DFT results

orthorhombic RbV4O10 in Immm, No. 71 was studied in r2SCAN, where its volume per atom equals 20.8 A^3/atom.

Within r2SCAN, orthorhombic Tm3Ru in Pnma, No. 62 is found to have a theoretical density of 10.16 g/cc, a decomposition energy (negative if stable) of -17 meV atom⁻¹ and a Fermi-level density of states of 0.54 per eV per atom.

Heusler ScPt2Al was studied in PBEsol, where its volume per atom equals 15.8 A^3/atom.

sudburyite (PdSb) in P63/mmc was studied in r²SCAN+rVV10, where its K0 equals 121 GPa.

orthorhombic La3SnN in Cmcm, No. 63 was studied in r2SCAN, where its E_f equals -1.03 eV atom⁻¹.

Within r2SCAN, the tetragonal MgHg3S4(001) surface in I-42m, No. 121 is found to have an E_surf of 0.22 J/m².

Within r²SCAN+rVV10, monoclinic Ag3In2(PO4)3 in C2/c, No. 15 is found to have a theoretical density of 5.74 g/cc, a decomposition energy (negative if stable) of -5 meV atom⁻¹ and a cohesion energy of 4.87 eV atom⁻¹.

orthorhombic La3AlO6 in Cmc21, No. 36 was studied in HSE06, where its calculated energy band gap equals 5.84 eV.

Within r2SCAN, triclinic Na4Li3Ag2Mg3Te8 in P1, No. 1 is found to have a volume per atom of 28.4 A^3/atom.

Within r²SCAN+rVV10, rhombohedral Y5Hf3N8 in R-3m, No. 166 is found to have an elongation of the Wulff shape of 1.01, a degree of flatness of the equilibrium particle shape of 1, a fractional area of the dominant set of symmetry-equivalent faces on the Wulff polyhedron of 100 %, a mean surface energy of the equilibrium morphology of 1.59 J/m², a nanoparticle formation energy (size 5 nm) of -1.861 eV atom⁻¹ and an equilibrium morphology sphericity of 0.81.

monoclinic TiV2MoO10 in P21, No. 4 was studied in r²SCAN+rVV10, where its theoretical density equals 3.22 g/cc, its decomposition energy (negative if stable) equals 20 meV atom⁻¹ and its cohesion energy equals 6.08 eV atom⁻¹.

Within r2SCAN, the orthorhombic Rh3BO6(111) surface in Pnma, No. 62 (remark: may be polar) is found to have an E_surf of 1.60 J/m².